Calculated properties

Crystal, Case, Functional, Remark, Isotropic hyperfine parameter a(⁶⁹Ga) [MHz], ⁶⁹Ga anisotropic hyperfine parameter b (A∥ = a + 2b) [MHz]
GaN, "pair made of a N monovacancy and Fe at the Ga position, charge +1, spin 5/2, about Cs symmetry, nucleus: Ga with 4 N at 1.94 to 1.95 Å, 3.2 Å from the atom with the most spin", PBEsol on HSE06 geometries, the isotropic part lacks core polarization, 16.5, 1.63